First-principles data

According to GFN1-xTB (tight binding), ordered In0.5Ga0.25Al0.25N in Ama2, #40 has a V/N of 15 A^3/atom.
At the PET-OMat-S (machine-learned potential) level, In2BiSbS4 in C2/m shows a V/N of 26 A^3/atom.